Calculated properties

* thermal ALD of NiSi on Ni/Si-terminated NiSi(111) from Ni(EtCp)2, then SiH3N(CH3)2, doses: 10 Pa for 2 s then 100 Pa for 10 s, with 5 s purges: a mean-field microkinetic model on RPBE//rev-vdW-DF2 (worse than guessing on published processes) (remark: this model missed its lab check; growth from the precursor alone may be false; the model has no sink for the precursor's carbon, so any that stays limits growth; no growth of NiSi, with solid SiC favoured; that may be false, as this functional puts deposition too far uphill; not yet steady) net GPC (Ni, 100 °C) 0.00 atoms/nm², net GPC (Si, 100 °C) 0.00 atoms/nm²